NiCuAl, film, in (110) orientation,, ~12 Å thick, outermost Al replaced by Sn by GGA-PBEsol -> average nearest-neighbor distance 2.436 Å, height difference Δz between the highest and lowest atoms 11.19 Å, nearest-neighbor distance between a substituted site and the rest of the film 2.520 Å
As$_{2}$Sb$_{2}$SeTe$_{2}$S$_{3}$, nanosheet by GGA-PBEsol -> average nearest-neighbor distance 2.609 Å, height difference Δz between the highest and lowest atoms 7.328 Å, a-axis lattice constant 3.861 Å, unit-cell edge length b 6.684 Å, average distance from Te to its 3 nearest neighbors 2.929 Å, average distance from S to its 3 nearest neighbors 2.648 Å
HfGeSe$_{3}$S, nanosheet by GGA-PBE -> average nearest-neighbor distance 2.573 Å, height difference Δz between the highest and lowest atoms 3.255 Å, a-axis lattice constant 7.140 Å, unit-cell edge length b 13.05 Å, average distance from Ge to its 6 nearest neighbors 2.587 Å, average distance from Hf to its 6 nearest neighbors 2.649 Å
W$_{3}$S$_{5}$Se [#8], nanosheet, 1L by PBE+D3(BJ) -> average nearest-neighbor distance 2.422 Å, height difference Δz between the highest and lowest atoms 3.333 Å, a-axis lattice constant 3.179 Å, unit-cell edge length b 16.50 Å
NbSiAs [P4/nmm], (100) surface, 8.7 Å film by GGA-PBEsol -> average nearest-neighbor distance 2.563 Å, height difference between the highest and lowest nuclei in the film 6.979 Å, minimum nearest-neighbour distance 2.439 Å
Sn$_{4}$Pb$_{3}$GeSe$_{8}$, nanosheet by GGA-PBE -> average nearest-neighbor distance 2.734 Å, height difference Δz between the highest and lowest atoms 2.833 Å, a-axis lattice constant 8.799 Å, unit-cell edge length b 17.16 Å, average distance from Ge to its 3 nearest neighbors 2.669 Å, average distance from Pb to its 3 nearest neighbors 2.927 Å
Hf$_{3}$NbN$_{4}$ [#12], (100) surface plane, slab thickness = 5.2 Å by GGA-PBE -> average nearest-neighbor distance 2.105 Å, height difference between the highest and lowest nuclei in the film 4.705 Å, minimum nearest-neighbour distance 2.020 Å
Cd$_{2}$ZnS$_{2}$Se [#119], (100) surface plane, slab thickness = 6.1 Å by r²SCAN -> average nearest-neighbor distance 2.433 Å, height difference between the highest and lowest nuclei in the film 4.667 Å, minimum nearest-neighbour distance 2.301 Å
rhombohedral CsGeBr3 [R3m], (11-20) surface, 16.0 Å film by GGA-PBE -> average nearest-neighbor distance 2.799 Å, height difference between the highest and lowest nuclei in the film 15.20 Å, minimum nearest-neighbour distance 2.519 Å
NiCdSb4 [P21/c], (001) surface, 9.9 Å film by GGA-PBE -> average nearest-neighbor distance 2.642 Å, height difference between the highest and lowest nuclei in the film 7.651 Å, minimum nearest-neighbour distance 2.541 Å
MnFeNi$_{2}$ [#123], (110) surface plane, slab thickness = 7.4 Å by GGA-PBE -> average nearest-neighbor distance 2.467 Å, height difference between the highest and lowest nuclei in the film 6.115 Å, minimum nearest-neighbour distance 2.440 Å
ordered MgCl$_{0.5}$Br$_{1.5}$ [#10], nanosheet, 1L by PBE+D3(BJ) -> average nearest-neighbor distance 2.605 Å, height difference Δz between the highest and lowest atoms 3.194 Å, a-axis lattice constant 3.771 Å, unit-cell edge length b 13.02 Å